Calculated properties

[GGA-PBEsol] SiGe [No. 8]: a-axis lattice constant = 17.09 Å, b-axis lattice constant = 3.936 Å, c = 7.866 Å, density = 3.898 g/cm^3, mean distance to the closest neighbouring atom = 2.391 Å, interaxial angle β in the conventional cell = 103.3 °